First-principles data

Compound, Theory, Remark, Diffusion barrier for hopping along the lower step edge [eV], "Step-descent barrier by hopping, from the upper step edge [eV]", "Step-down diffusion barrier via atomic exchange, relative to the upper-edge site [eV]"
lone Ta adatom at a square-microfaceted A step on Hf(0001), RPBE, the same calculation in r2SCAN+rVV10 missed its lab check on barriers; functionals disagree on its spin; the slab's magnetism may be an artefact, 0.860, 1.821, 0.449
lone Mo adatom at a square-microfaceted A step on Ti(0001), r2SCAN+rVV10, "this method missed its lab check on barriers; the adatom is metastable, as it's lower once it enters or rearranges the surface; it may sink or react before it hops", 0.691, 1.574, 0.023